r2SCAN predicts that FeSi (C2/m) has an average on-site plus induced spin moment μ<sub>s</sub> per Fe of 1.41 Bohr magnetons.
r²SCAN+U gives RbFeTeO6 (P312) an average on-site plus induced spin moment μ<sub>s</sub> per Fe of 3 Bohr magnetons.
r²SCAN+U predicts that NiZn<sub>2</sub>Rb<sub>3</sub>F<sub>9</sub> (P-3m1) has an average on-site plus induced spin moment μ<sub>s</sub> per Ni of 2 Bohr magnetons.
r2SCAN predicts that tetragonal V<sub>2</sub>MnO<sub>4</sub> (I4<sub>1</sub>/a) has an average on-site plus induced spin moment μ<sub>s</sub> per Mn of 4.81 Bohr magnetons and an average on-site plus induced spin moment μ<sub>s</sub> per V of 1.9 Bohr magnetons.